DFT results

[DFT-LDA] BaCaPd2O6 (Amm2): calculated E_g^dir = 0.571 eV
[r²SCAN] Mg3Zn4S5Se2 (R3m), shear strain of +1.2% between the [0001] and [11-20] directions: calculated E_g^dir = 2.452 eV
[r²SCAN] Pb2ZrTiO6 (PZT 50/50) (Cm), (010) in-plane biaxial strain of -3%: calculated E_g^dir = 2.818 eV
[HISS] InGa3As2Sb2 (R3m) (remark: doubtful): calculated E_g^dir = 0.470 eV
[HSE] GaAlN2 (P4/mmm), at 12 GPa: calculated E_g^dir = 4.163 eV
[DSH] MgBr2 (R-3m): calculated E_g^dir = 7.232 eV [experimental value: MgBr2 (P-3m1): band gap = 8.2 eV]
[PBE0] HgIn4Sb4S (R3m): calculated E_g^dir = 0.744 eV
[HSE] CuGa3P2Se2 (P-4m2): calculated E_g^dir = 1.544 eV
[TPSS] PbS (P21/m), at 3 GPa: calculated E_g^dir = 0.749 eV [experimental value: PbS (rocksalt, Fm-3m) at ambient pressure: smallest direct gap = 0.41 eV (300 K, direct)]
[DD-PBE0] Sr2ZnO2I2 (C2/m): calculated E_g^dir = 5.058 eV
[DFT-LDA] InGa5Se5S (Cm), at 2 GPa: calculated E_g^dir = 0.676 eV
[r²SCAN0] Pb2MgSn3Se6 (C2/m): calculated E_g^dir = 1.603 eV
[rev-vdW-DF2] Al2BPAs2 (P3m1), at 12 GPa: calculated E_g^dir = 0.696 eV
[r²SCANh] LaCuSeTe (R-3m): calculated E_g^dir = 1.545 eV
[HSE] chalcopyrite AgInSe2 (I-42d), -4.5% uniaxial strain along [110], other dimensions held: calculated E_g^dir = 1.013 eV, strain energy per atom = 13.64 meV atom⁻¹, tension-positive uniaxial stress = -3.474 GPa [experimental value: unstrained AgInSe2 (chalcopyrite, I-42d): band gap = 1.24 eV]
[rSCAN] GaAlB2P4 (Amm2), lattice parameters set to GaAlB2As4 values: calculated E_g^dir = 1.258 eV